Calculated properties

Compound	Symmetry	System	Functional	Remark	Lowest migration barrier over all orientations under -2% biaxial strain in the (001) plane [eV]
diamond cubic Si	Fd-3m	diffusion of the N(Si)-V(Si) complex, path: the lowest for long-range travel, charge 0	r2SCAN meta-GGA	a rival form or path lies close; it may have changed its form; this method missed its lab check	3.372
zincblende SiGe	-	P interstitial migration, an ordered alloy, path: the lowest for long-range travel, charge -1	r2SCAN meta-GGA	a rival form or path lies close; it may have changed its form; not checked against measurements	0.432
δ-TiN	-	diffusion of the O(N)-V(N) complex, path: the lowest for long-range travel	DFT (PBEsol)	a rival form or path lies close; it may have changed its form; not checked against measurements	3.469